1. zirconium platinum nickel silicide Zr2PtNiSi2 (P2_1/m): MACE-MPA-0 (machine-learned potential) G_VRH 90.41 GPa, aggregate Young's modulus Y (VRH) 230.2 GPa
2. ZnSiO3 (R32): rigid-ion Morse (force field) G_VRH 73.44 GPa, aggregate Young's modulus Y (VRH) 198.2 GPa, elastic constant C11 344.5 GPa, elastic constant C12 187.5 GPa, elastic constant C13 110.2 GPa, elastic constant C33 472.9 GPa
3. Hg3ZnS3Se (Pm): PET-MAD-S 1.6+D3(BJ) (machine-learned potential) G_VRH 16.01 GPa, aggregate Young's modulus Y (VRH) 44.02 GPa, Hill-averaged Poisson ratio 0.375, longitudinal wave velocity of the polycrystalline aggregate 3.365 km/s, aggregate shear-wave velocity VS 1.507 km/s, Debye temperature from elastic constants 173.6 K
4. cobalt palladium silicide CoPd2Si6 (I4/mmm): PET-OMat-S (machine-learned potential) G_VRH 29.93 GPa, aggregate Young's modulus Y (VRH) 83.32 GPa, elastic constant C11 187.8 GPa, elastic constant C12 78.91 GPa, elastic constant C13 115.1 GPa, elastic constant C33 166.2 GPa
5. W6NiZn intermetallic (Pm-3): PET-OMat-S (machine-learned potential) G_VRH 85.88 GPa, aggregate Young's modulus Y (VRH) 231.3 GPa, elastic constant C11 453.1 GPa, elastic constant C12 151.3 GPa, elastic constant C44 57.79 GPa
6. scandium indium aluminum oxide ScIn2AlO6 (Cm): MACE-MPA-0 (machine-learned potential) G_VRH 45.97 GPa, aggregate Young's modulus Y (VRH) 122.3 GPa, Hill-averaged Poisson ratio 0.330, longitudinal wave velocity of the polycrystalline aggregate 5.993 km/s, aggregate shear-wave velocity VS 3.017 km/s, Debye temperature from elastic constants 427.6 K
7. Ge3Si (P-4m2): GFN1-xTB (tight binding) G_VRH 36.46 GPa, aggregate Young's modulus Y (VRH) 93.70 GPa, elastic constant C11 126.0 GPa, elastic constant C12 38.18 GPa, elastic constant C13 54.30 GPa, elastic constant C33 108.5 GPa
8. GaAlP2 (P-4m2): DFT-PBE G_VRH 49.02 GPa, aggregate Young's modulus Y (VRH) 122.0 GPa, elastic constant C11 153.9 GPa, elastic constant C12 28.25 GPa, elastic constant C13 56.63 GPa
9. Mg2NiCd2Zn intermetallic (F222): PET-OMat-S (machine-learned potential) G_VRH 20.91 GPa, aggregate Young's modulus Y (VRH) 56.38 GPa, Hill-averaged Poisson ratio 0.348, longitudinal wave velocity of the polycrystalline aggregate 3.873 km/s, aggregate shear-wave velocity VS 1.869 km/s, Debye temperature from elastic constants 237.0 K
10. CsCeO2 (P4/mmm): MACE-MPA-0 (machine-learned potential) (remark: doubtful: it relaxed to a cell whose proportions differ from the given one's by over 8%) G_VRH 29.99 GPa, aggregate Young's modulus Y (VRH) 73.34 GPa, Hill-averaged Poisson ratio 0.223, longitudinal wave velocity of the polycrystalline aggregate 4.065 km/s, aggregate shear-wave velocity VS 2.428 km/s, Debye temperature from elastic constants 274.0 K
11. scandium indium gallium nitride ScInGaN3 (P-3m1): PET-OMAD-S (machine-learned potential) G_VRH 102.7 GPa, aggregate Young's modulus Y (VRH) 260.9 GPa, elastic constant C11 356.9 GPa, elastic constant C12 132.2 GPa, elastic constant C13 86.62 GPa, elastic constant C33 379.5 GPa
12. wurtzite ZnSe (P6_3mc): DFT-PBE G_VRH 26.86 GPa, aggregate Young's modulus Y (VRH) 69.60 GPa, elastic constant C11 94.78 GPa, elastic constant C12 42.21 GPa, elastic constant C13 31.29 GPa [expt.: ZnSe (F-43m): shear modulus = 29.1 GPa, Young's modulus = 67.2 GPa (polycrystal, 298 K, chemical vapour deposited)]